At the rev-vdW-DF2 level, a sheet of Si3H (two layers, turned 180°, H over H) shows a lattice constant a of 3.848 Å, a height between the outermost atoms of 23.73 Å and a spacing of the two layers' centres of 13.61 Å.
According to PBE+D3(BJ), a sheet of Ga2TeSe (two layers, turned 180°, Te over Ga) has a lattice constant a of 3.932 Å, a mean distance to the nearest neighbour of 2.518 Å, a height between the outermost atoms of 13.08 Å and a spacing of the two layers' centres of 8.162 Å.
At the PBE+D3(BJ) level, a nanosheet of In2S3 (two layers, turned 180°, S over In) shows a lattice constant a of 3.805 Å, a mean distance to the nearest neighbour of 2.583 Å, a height between the outermost atoms of 14.93 Å and a spacing of the two layers' centres of 8.885 Å.
At the r2SCAN meta-GGA level, HfZrCN (space group Pm, #6) (2 + 2 superlattice) shows a mean distance from Hf to its 6 nearest neighbours of 2.295 Å and a mean distance from Zr to its 6 nearest neighbours of 2.324 Å.
According to DFT-LDA, TiSnO4 (space group Cmmm, #65) (1 + 1 superlattice) has a bulk modulus of 221 GPa.
According to DFT-LDA, ZnInPS (space group R3m) has a mean electron effective mass of 0.09 m_e.
According to DFT (PBEsol), In2MgZnSi2N6 (space group P1, #1) (1 + 1 superlattice) has a calculated band gap of 1.81 eV.
At the MACE-MPA-0+D3(BJ) (machine-learned potential) level, Mg2CdZnSe2S2 (space group C2/m, #12) (2 + 2 superlattice) shows an elastic Debye temperature of 357.2 K.